LiVBr$_4$ (space group I4$_1$md); PBEsol (remark: doubtful); near-Fermi-level density of states (DOS, window half-width ≈ 0.4 eV) 0.531 states/eV per atom; DOS spin polarization near E$_F$ 99.98 %; maximum site-projected spin moment 1.909 Bohr magnetons